Calculated properties

ωB97M-V//ωB97X-D3(BJ) predicts that the gas-phase reaction e + NbH$_3$ → NbH$_2$⁺ + H + 2e with rearrangement of the fragment ion (remark: not checked against measurements; a structure keeps a stray imaginary mode) has a reaction threshold energy from thermochemistry at 0 K of 9.80 eV.

CCSD(T)//ωB97X-D3(BJ) predicts that the gas-phase dissociative ionization e⁻ + CF3COMe → CH3C(O)CF2⁺ + F + 2 e⁻ (parent molecule: 1,1,1-trifluoroacetone) has a reaction threshold energy from thermochemistry at 0 K of 13.69 eV.

ωB97M-V//ωB97X-D3(BJ) predicts that the gas-phase dissociative ionization e⁻ + ReBr3 → ReBr2⁺ + Br + 2 e⁻ (remark: not checked against measurements) has a reaction threshold energy from thermochemistry at 0 K of 11.39 eV.

ωB97M-V//ωB97X-D3(BJ) gives the gas-phase ion-pair formation e⁻ + Zr(NH2)(NMe2)2 → Zr(NMe2)2⁺ + NH2⁻ + e⁻ (remark: not checked against measurements) a reaction threshold energy from thermochemistry at 0 K of 9.25 eV.